Calculated properties

Calculations on the CH3C(CH)CH2* → CH3C(CH)CH* + H* step on a θ-CuAl2(101) slab with mixed Al/Cu termination with rev-vdW-DF2 (remark: this method missed its lab check; the surface itself rearranges) yield an activation energy from the adsorbed reactant of 1.30 eV.
Calculations on the elementary step CHCHCH* → C2H2* + CH* over Al/Cu-terminated η2-CuAl(001) with lattice axes ordered b < c < a with rev-vdW-DF2 (remark: this method missed its lab check; the surface itself rearranges) yield an activation energy from the adsorbed reactant of 2.12 eV.
Calculations on the reaction SiH3N(CH3)2* → SiH2N(CH3)2* + H* on Ni/Si-terminated NiSi(111) precovered with 1.9 (EtCp) per nm² (lateral cell area: 1.54 nm²) with RPBE//rev-vdW-DF2 (remark: the saddle has no imaginary mode on a rigid slab; the saddle is mainly another motion than the bond's breaking; the reactant is unbound in this method, so this means little) yield an activation energy from the adsorbed reactant of 0.17 eV.
With r²SCAN+rVV10//rev-vdW-DF2, we obtain for the reaction Ir(EtCp)(chd)* → Ir(chd)* + (EtCp)* on Ir(211) precovered with 1.6 (EtCp) per nm² (1.82 nm² cell, chd: 1,3-cyclohexadiene) (remark: the same calculation in rev-vdW-DF2 missed its lab check on clean surfaces' barriers; an adsorbate's ring lies on the surface, and has nearly left its metal; the barrier may be far too high, as the path may not begin at the reactant's lowest pose) an activation energy from the adsorbed reactant of 0.81 eV.
With r²SCAN+rVV10//rev-vdW-DF2, we obtain for the reaction CH3OH* → CH2OH* + H* on Ru(10-15) precovered with 1.8 (EtCp) per nm² (1.69 nm² cell) (remark: the same calculation in rev-vdW-DF2 missed its lab check on clean surfaces' barriers) an activation energy from the adsorbed reactant of 0.59 eV and a reverse barrier referenced to the products adsorbed separately of 1.12 eV.
Calculations on the reaction Ru(dmbd)(CO)3* → Ru(CH3C(CH2)C(CH2)CH2)(CO)3* + H* on Al-terminated RuAl(100) precovered with 14.9 Al per nm² (1.61 nm² cell, dmbd: 2,3-dimethylbutadiene) with RPBE//rev-vdW-DF2 (remark: the surface itself rearranges; an adsorbed state may be short-lived; the barrier may be far too high, as the path may not begin at the reactant's lowest pose; the layer is metastable; DFT didn't follow the whole path; the reactant is unbound in this method, so this means little) yield an activation energy from the adsorbed reactant of 1.41 eV.
With RPBE//rev-vdW-DF2, we obtain for the reaction Rh(MeCp)(chd)* → Rh(cyclo[C(CH2)CHCHCHCH])(chd)* + H* on Rh(211) precovered with 1.7 (MeCp) per nm² (1.78 nm² cell, chd: 1,3-cyclohexadiene) (remark: an adsorbed state may be short-lived; the layer has a lower arrangement that the search missed; the reactant is unbound in this method, so this means little) an activation energy from the adsorbed reactant of 0.66 eV.
With rev-vdW-DF2, we obtain for the reaction HMe-amd* → Me-amd* + H* on Co/Si-terminated CoSi2(110) (HMe-amd: N,N'-dimethylacetamidine, Me-amd: N,N'-dimethylacetamidinate) (remark: this method missed its lab check) an activation energy from the adsorbed reactant of 0.72 eV and a transition-state level on the energy profile, with the gas-phase reactant as zero of -1.17 eV.
Calculations on the reaction Ni(CH2CHCH2)(Cp)* → Ni(CH2CHCH2)* + (Cp)* on Si-terminated NiSi2(111) precovered with 15.6 Ni per nm² (lateral cell area: 1.15 nm²) with optB88-vdW//rev-vdW-DF2 (remark: the same calculation in rev-vdW-DF2 missed its lab check on clean surfaces' barriers; close to its periodic image, so may depend on the cell's size) yield an activation energy from the adsorbed reactant of 0.06 eV and a transition-state level on the energy profile, with the gas-phase reactant as zero of -2.24 eV.
With r²SCAN+rVV10//rev-vdW-DF2, we obtain for Si2H6(ads) → SiH3SiH2(ads) + H(ads) on Me-amd-precovered (3.2 nm⁻²) Co/Si-terminated CoSi(100) (1.56 nm² cell, Me-amd: N,N'-dimethylacetamidinate) (remark: the same calculation in rev-vdW-DF2 missed its lab check on clean surfaces' barriers; it may split as it lands; the layer has a lower arrangement that the search missed; the slab's lower magnetic state isn't used) an activation energy from the adsorbed reactant of 0.12 eV.
With rev-vdW-DF2, we obtain for the reaction Al(CH3CH(CH2)CH3)3* → Al(CH3CH(CH2)CH3)2* + CH3CH(CH2)CH3* on Al/Ni-terminated NiAl(110) precovered with 1.2 iPr-dad per nm² (1.64 nm² cell, iPr-dad: 1,4-diisopropyl-1,4-diazabutadiene) (remark: this method missed its lab check on clean surfaces' barriers) an activation energy from the adsorbed reactant of 0.27 eV.
With rev-vdW-DF2, we obtain for SiIOCH3* dissociation to CH3O* and SiI* on the Si termination of ZrSi2(021) (c < a < b setting) (remark: this method missed its lab check) an activation energy from the adsorbed reactant of 0.54 eV.
Calculations on the dissociation of adsorbed Ti(CH3)Cl3 into adsorbed Ti(CH2)Cl3 and H on the Cl-covered, Al-terminated Al3Ti(110) surface (10.0 Cl nm⁻²) (lateral cell area: 1.4 nm²) with rev-vdW-DF2 (remark: this method missed its lab check on clean surfaces' barriers; the surface itself rearranges; an adsorbed state may be short-lived; the layer has a lower arrangement that the search missed; the layer rearranges into a higher form than its reference, and a lower one may exist; may include a further rebuilding of the surface; a lower path may have been missed) yield an activation energy from the adsorbed reactant of 2.24 eV.
Calculations on surface decomposition of SiBrCH3* to SiCH3* + Br* on the Si termination of Mo5Si3(110) with RPBE//rev-vdW-DF2 yield an activation energy from the adsorbed reactant of 0.57 eV.
With optB88-vdW//rev-vdW-DF2, we obtain for H abstraction from HCHO* forming HCO* and H* on Mo(110) functionalized with 2.3 acac per nm² (1.75 nm² cell, acac: acetylacetonate) (remark: the same calculation in rev-vdW-DF2 missed its lab check on clean surfaces' barriers; the layer has a lower arrangement that the search missed) an activation energy from the adsorbed reactant of 0.20 eV.
With rev-vdW-DF2, we obtain for Mo(NH2)(CO)4* → Mo(NH)(CO)4* + H* on the Mo/N-terminated β-Mo2N(001) surface (remark: this method missed its lab check; a ligand is bound by another atom than usual; the barrier may be far too high, as the path may not begin at the reactant's lowest pose) an activation energy from the adsorbed reactant of 1.52 eV.
Calculations on the reaction ZrF4* → ZrF3* + F* on Al-terminated D023-ZrAl3(110) with RPBE//rev-vdW-DF2 yield an activation energy from the adsorbed reactant of 0.83 eV and a transition-state level on the energy profile, with the gas-phase reactant as zero of -0.23 eV.
With RPBE//rev-vdW-DF2, we obtain for the reaction Hf(N(CH3)2)(NH2)(Cp)* → Hf(N(CH3)2)(Cp)* + NH2* on Hf/N-terminated HfN(100) an activation energy from the adsorbed reactant of 0.96 eV.
Calculations on the reaction Ni(acac)2* → Ni(CH3C(O)CHC(CH2)O)(acac)* + H* on Al-terminated Ni2Al3(10-11) (acac: acetylacetonate) with r²SCAN+rVV10//rev-vdW-DF2 (remark: the same calculation in rev-vdW-DF2 missed its lab check) yield an activation energy from the adsorbed reactant of 0.98 eV and a transition-state level on the energy profile, with the gas-phase reactant as zero of -4.73 eV.
Calculations on the formation of SiI2* and Br* from adsorbed SiBrI2 on (010)-oriented ScSi with Sc/Si surface termination (Miller indices for c < a < b) with RPBE//rev-vdW-DF2 (remark: the saddle is mainly another motion than the bond's breaking; a reactant or product has no intact minimum; further bonds break past the saddle) yield an activation energy from the adsorbed reactant of 0.01 eV.
With rev-vdW-DF2, we obtain for CCHCHCHCC* dissociation into CCHCHCHC* and C* on Si-terminated TiSi(210), cell axes b < c < a (remark: this method missed its lab check) an activation energy from the adsorbed reactant of 1.22 eV.
Calculations on splitting of Hf(CH3NCH2)* into Hf* and CH3NCH2* on Si-terminated HfSi(210), indexed with b < c < a with RPBE//rev-vdW-DF2 (remark: the saddle has no imaginary mode on a rigid slab) yield an activation energy from the adsorbed reactant of 1.75 eV.
Calculations on the reaction SiCl3OH* → SiCl3* + OH* on Si-terminated tetragonal WSi2(112) precovered with 12.9 O per nm² (1.24 nm² cell) with RPBE//rev-vdW-DF2 (remark: the surface itself rearranges; it may split as it lands; may include a further rebuilding of the surface; only an estimate, as no saddle converged) yield an activation energy from the adsorbed reactant of 1.82 eV.
With RPBE//rev-vdW-DF2, we obtain for the reaction Sc(Me-amd)Cp2* → Sc(Me-amd)(Cp)* + (Cp)* on Al/Sc-terminated Al3Sc(111) precovered with 10.3 Sc per nm² (2.03 nm² cell, Me-amd: N,N'-dimethylacetamidinate) (remark: the program warned about an electronic state; an adsorbate's ring lies on the surface, and has nearly left its metal; an adsorbed state may be short-lived; it may split as it lands; the path may rise further; only an estimate, as no saddle converged) an activation energy from the adsorbed reactant of 0.03 eV.
With optB88-vdW//rev-vdW-DF2, we obtain for SiH2I2* dissociation to SiHI2* + H* on the (100) face of Ni-terminated δ-Ni2Si, axes chosen so that b < a < c, carrying 5.7 I per nm² (lateral cell area: 1.05 nm²) (remark: the same calculation in rev-vdW-DF2 missed its lab check on clean surfaces' barriers; an adsorbed state may be short-lived) an activation energy from the adsorbed reactant of 0.27 eV.
With r²SCAN+rVV10//rev-vdW-DF2, we obtain for the reaction SiH3SiH* → SiH3* + SiH* on Si/Ti-terminated Ti5Si3(0001) (remark: the same calculation in rev-vdW-DF2 missed its lab check; run without spin, with rev-vdW-DF2's change with spin added; the program warned about an electronic state; an earlier saddle may be higher) an activation energy from the adsorbed reactant of 0.33 eV.
Calculations on the reaction Al(CH3)3* → Al(CH3)2* + CH3* on Al-terminated Al3Ta(110) precovered with 8.6 CH3O per nm² (lateral cell area: 1.4 nm²) with r²SCAN+rVV10//rev-vdW-DF2 (remark: the same calculation in rev-vdW-DF2 missed its lab check on clean surfaces' barriers; an adsorbed state may be short-lived; the layer has a lower arrangement that the search missed; the saddle has no imaginary mode on a rigid slab; the surface itself rearranges; the layer rearranges into a higher form than its reference, and a lower one may exist; getting through the layer probably has a higher barrier) yield an activation energy from the adsorbed reactant of 2.13 eV.
Calculations on the reaction Al(C2H5)2(EtCp)* → Al(C2H5)(EtCp)* + C2H5* on Al/Co-terminated CoAl(110) with r²SCAN+rVV10//rev-vdW-DF2 (remark: the same calculation in rev-vdW-DF2 missed its lab check; an adsorbate's ring lies on the surface, and has nearly left its metal; the slab's lower magnetic state isn't used) yield an activation energy from the adsorbed reactant of 0.03 eV.
With rev-vdW-DF2, we obtain for the reaction cyclo[CH2CH2CH2CHCHCH]* → chd* + H* on Si/Ti-terminated C54-TiSi2(131) (axes a < b < c) (chd: 1,3-cyclohexadiene) (remark: this method missed its lab check) an activation energy from the adsorbed reactant of 0.38 eV.